Computed values

Formula & Case & Functional & Remark & net Mo loading per cycle at T = 300 °C [atoms/nm²] & net Mo loading per cycle at T = 400 °C [atoms/nm²] \\
\hline
Mo deposition on an Mo(110) substrate by thermal ALD with sequential exposures to MoO2Br2 and then CO & doses: 10 Pa for 2 s then 100 Pa for 10 s, with 5 s purges & a mean-field microkinetic model on r2SCAN+rVV10//rev-vdW-DF2 (worse than guessing on published processes) & this model missed its lab check; saturation is unsure, as dense layers rebuild the surface; no growth of Mo, with solid C favoured; that may be false, as this functional puts deposition too far uphill; not yet steady & 0.00 & 0.00 \\